First-principles data

formula; system; method; Re-Cl distance (bond that the reaction breaks) [Å]; Re-Cl Mayer bond order (bond that the reaction breaks); H-O distance (bond that the reaction breaks) [Å]; H-O Mayer bond order (bond that the reaction breaks); Re-O distance (bond that the reaction forms) [Å]; Re-O Mayer bond order (bond that the reaction forms)
pre-reactive complex for the protonolysis reaction ReCl5 + H2O2 → Re(OOH)Cl4 + HCl in the gas phase; spin triplet; ωB97X-D3(BJ); 2.34; 0.92; 0.99; 0.92; 2.28; 0.37